rhombohedral Sc4Zr5C6N2HF in R3m, compare: mixture; BEEF-vdW; E_f (BEEF-vdW) -1.232 eV per atom; formation energy uncertainty from the BEEF-vdW ensemble 0.171 eV per atom; spread in the energy relative to the mixture of competing phases 5 meV atom⁻¹; proportion of ensemble members predicting it to be more stable than the competing-phase mixture 0.00 %
hexagonal ReB3 in P-6m2, compare: mixture; BEEF-vdW; E_f (BEEF-vdW) -0.285 eV per atom; formation energy uncertainty from the BEEF-vdW ensemble 0.069 eV per atom; spread in the energy relative to the mixture of competing phases 16 meV atom⁻¹; proportion of ensemble members predicting it to be more stable than the competing-phase mixture 2 %